Calculated properties

BaAuSbTe3 (space group P21/m); r2SCAN+rVV10; average QTAIM charge of Ba: 1.38 e; average QTAIM charge of Au: -0.29 e; average QTAIM charge of Sb: 0.74 e; average QTAIM charge of Te: -0.61 e
monoclinic La4Rh2Au5 (space group #10); r²SCAN; average QTAIM charge of La: 1.57 e; average QTAIM charge of Rh: -0.98 e; average QTAIM charge of Au: -0.86 e
WMoTe2Se2 (space group P3m1); r2SCAN+rVV10; average QTAIM charge of W: 0.95 e; average QTAIM charge of Mo: 0.86 e; average QTAIM charge of Te: -0.32 e; average QTAIM charge of Se: -0.58 e
orthorhombic GeP2 (space group #55); r2SCAN+rVV10; average QTAIM charge of Ge: 0.66 e; average QTAIM charge of P: -0.33 e
tetragonal Zn2Ga (space group #139); r²SCAN; average QTAIM charge of Zn: 0.04 e; average QTAIM charge of Ga: -0.09 e
hexagonal BaCa2Ag6 (space group #191); r²SCAN; average QTAIM charge of Ba: 1.22 e; average QTAIM charge of Ca: 1.43 e; average QTAIM charge of Ag: -0.68 e
K2LaPaSe4 (space group P2/m); r2SCAN+rVV10; average QTAIM charge of K: 0.79 e; average QTAIM charge of La: 1.80 e; average QTAIM charge of Pa: 1.94 e; average QTAIM charge of Se: -1.33 e
BaMgCoF7 (space group P21/c); r2SCAN+U; average QTAIM charge of Ba: 1.77 e; average QTAIM charge of Mg: 1.79 e; average QTAIM charge of Co: 2.00 e; average QTAIM charge of F: -0.79 e
rhombohedral Ti3Pd2In2 (space group #166); r²SCAN; average QTAIM charge of Ti: 1.00 e; average QTAIM charge of Pd: -1.25 e; average QTAIM charge of In: -0.24 e
triclinic Ag2AsPS4 (space group #1); r2SCAN+rVV10; average QTAIM charge of Ag: 0.41 e; average QTAIM charge of As: 0.86 e; average QTAIM charge of P: 0.88 e; average QTAIM charge of S: -0.64 e
monoclinic Mg5Ga12Al2 (space group #12); r²SCAN; average QTAIM charge of Mg: 1.52 e; average QTAIM charge of Ga: -0.78 e; average QTAIM charge of Al: 0.88 e
monoclinic MgP4O11 (space group #14); r²SCAN; average QTAIM charge of Mg: 1.80 e; average QTAIM charge of P: 3.88 e; average QTAIM charge of O: -1.58 e
C10H14B2Cl4CuN2O4 (space group P-1); r2SCAN+rVV10; average QTAIM charge of N: -1.37 e; average QTAIM charge of H: 0.34 e; average QTAIM charge of Cu: 1.01 e; average QTAIM charge of B: 2.31 e; average QTAIM charge of C: 0.08 e; average QTAIM charge of O: -1.44 e
tetragonal RaLaCuO2(BO3) (space group #100); r2SCAN+U; average QTAIM charge of Ra: 1.63 e; average QTAIM charge of La: 2.18 e; average QTAIM charge of Cu: 1.11 e; average QTAIM charge of B: 2.40 e; average QTAIM charge of O: -1.46 e
monoclinic RbCrGeSe3 (space group #11); r2SCAN+rVV10; average QTAIM charge of Rb: 0.81 e; average QTAIM charge of Cr: 1.28 e; average QTAIM charge of Ge: 0.57 e; average QTAIM charge of Se: -0.88 e
trigonal FrRbAg2Te2 (space group #164); r2SCAN+rVV10; average QTAIM charge of Fr: 0.75 e; average QTAIM charge of Rb: 0.77 e; average QTAIM charge of Ag: 0.01 e; average QTAIM charge of Te: -0.77 e
tetragonal Ca5CuIn4 (space group #123); r²SCAN; average QTAIM charge of Ca: 1.30 e; average QTAIM charge of Cu: -1.37 e; average QTAIM charge of In: -1.29 e
orthorhombic MnFe2CoP2 (space group #26); r²SCAN; average QTAIM charge of Mn: 0.86 e; average QTAIM charge of Fe: 0.38 e; average QTAIM charge of Co: -0.01 e; average QTAIM charge of P: -0.81 e
C7H5IO (space group P21/c); r2SCAN+rVV10; average QTAIM charge of C: 0.10 e; average QTAIM charge of H: 0.07 e; average QTAIM charge of O: -1.19 e; average QTAIM charge of I: 0.17 e
monoclinic Ce2OCl3 (space group #12); r2SCAN+U; average QTAIM charge of Ce: 1.82 e; average QTAIM charge of O: -1.38 e; average QTAIM charge of Cl: -0.76 e
trigonal Pb2Bi2Se2S3 (space group #164); r2SCAN+rVV10; average QTAIM charge of Pb: 1.05 e; average QTAIM charge of Bi: 1.17 e; average QTAIM charge of Se: -0.66 e; average QTAIM charge of S: -1.04 e
PaP2S6 (space group P42/m); r2SCAN+rVV10; average QTAIM charge of Pa: 2.27 e; average QTAIM charge of P: 1.35 e; average QTAIM charge of S: -0.83 e
orthorhombic Rb3TlTe2 (space group #72); r2SCAN+rVV10; average QTAIM charge of Rb: 0.76 e; average QTAIM charge of Tl: 0.28 e; average QTAIM charge of Te: -1.28 e
BiHg4S2Cl5 (space group P21); r2SCAN+rVV10; average QTAIM charge of Bi: 1.76 e; average QTAIM charge of Hg: 0.56 e; average QTAIM charge of S: -0.40 e; average QTAIM charge of Cl: -0.64 e